{"formula": "Co3In3P4", "sg": "P21/m, No. 11", "xc": "r²SCAN+rVV10", "remark": "the magnetic order is undecided", "largest site-resolved magnetic moment [Bohr magnetons]": 0.29, "magnetization [T]": 0.00, "modulus of the electron spin polarization P(EF) [%]": 0.00, "energy of the lowest non-ferromagnetic order relative to the ferromagnetic state [meV per magnetic atom]": -1}
{"formula": "Cs2NiAs2", "sg": "Pmma, No. 51", "xc": "DFT (r2SCAN)", "cell volume per atom [Å^3/atom]": 36}
{"formula": "Ti2WO6", "sg": "Cmmm, No. 65", "xc": "r²SCAN+U", "net magnetic moment μ [μB/atom]": 0.0}
{"formula": "NiInO3", "sg": "R3", "xc": "r²SCAN+U", "calculated minimum direct energy gap [eV]": 1.15}
{"formula": "AgBi2Te4", "sg": "C2/m, No. 12", "xc": "r²SCAN+rVV10", "cell volume per atom [Å^3/atom]": 32}
{"formula": "NiMo2O6", "sg": "Pbcn", "xc": "hybrid DFT (HSE06)", "net magnetic moment μ [μB/atom]": 0.0}
{"formula": "Li2CaC4", "sg": "Pnma, No. 62", "xc": "derived from diffusion Monte Carlo on cohesion (with LDA's fixed nodes) and from the RPA on formation and cohesion (on r²SCAN's orbitals)", "RPA underestimation of the cohesive energy [eV per atom]": 0.32}
{"formula": "SrTi3Au5", "sg": "Pmma, No. 51", "xc": "DFT (r2SCAN)", "net magnetic moment μ [μB/atom]": 0.0}
{"formula": "Fe3Rh4Ga", "sg": "P42/mmc, No. 131", "xc": "DFT (r2SCAN)", "mass per unit volume [g/cm³]": 10.05, "E_hull (compound itself excluded from the hull) [meV atom⁻¹]": 10, "cohesion energy [eV per atom]": 5.21, "total density of states (TDOS) at EF [per eV per atom]": 0.59}
{"formula": "(110)-oriented Fe6CoRh2 surface", "sg": "I4/mmm, No. 139", "xc": "DFT (r2SCAN)", "γ_surf [J/m2]": 2.5}
{"formula": "SrNiF6", "sg": "R-3, No. 148", "xc": "DFT (r2SCAN)", "rigidity modulus [GPa]": 32, "modulus of elasticity in tension [GPa]": 80}
{"formula": "AlGe3N5", "sg": "Cm, No. 8", "xc": "DFT (r2SCAN)", "cell volume per atom [Å^3/atom]": 12}
{"formula": "FeTa3N6", "sg": "P1", "xc": "DFT (r2SCAN)", "largest site-resolved magnetic moment [Bohr magnetons]": 3.38, "magnetization [T]": 0.08, "modulus of the electron spin polarization P(EF) [%]": 12}
{"formula": "Na4NbO5", "sg": "C2/c, No. 15", "xc": "DFT (r2SCAN)", "E_f [eV per atom]": -2.1}
{"formula": "La2PdSiO6", "sg": "Pnma, No. 62", "xc": "DFT (r2SCAN)", "cell volume per atom [Å^3/atom]": 14}
{"formula": "HfMo4C5", "sg": "P63/mmc, No. 194", "xc": "DFT (r2SCAN)", "net magnetic moment μ [μB/atom]": 0.0}
{"formula": "FeCo2Pd2Pt", "sg": "Cmmm, No. 65", "xc": "DFT (r2SCAN)", "E_f [eV per atom]": -0.1}
{"formula": "LaCu3Sb2", "sg": "C2/m, No. 12", "case": "NM calculation", "xc": "r²SCAN+rVV10", "cell volume per atom [Å^3/atom]": 20}
{"formula": "InVO4", "sg": "Pnc2, No. 30", "xc": "DFT (r2SCAN)", "E_f [eV per atom]": -2.2}
{"formula": "FeCoAl3", "sg": "C2/m", "xc": "DFT (r2SCAN)", "cell volume per atom [Å^3/atom]": 12}
{"formula": "Y2Co3", "sg": "Cmce, No. 64", "xc": "DFT (r2SCAN)", "mass per unit volume [g/cm³]": 6.56, "cohesion energy [eV per atom]": 4.60, "total density of states (TDOS) at EF [per eV per atom]": 0.577}
{"formula": "CoScZrO5", "sg": "P21/c, No. 14", "xc": "r²SCAN+U", "net magnetic moment μ [μB/atom]": 0.0}
{"formula": "Pt17P22", "sg": "C2/c", "case": "no spin", "xc": "r²SCAN+rVV10", "calculated energy band gap [eV]": 0.0}
{"formula": "Y2SnSe4", "sg": "R-3m, No. 166", "xc": "DFT (r2SCAN)", "mass per unit volume [g/cm³]": 4.99, "E_hull (compound itself excluded from the hull) [meV atom⁻¹]": 96, "cohesion energy [eV per atom]": 4.69}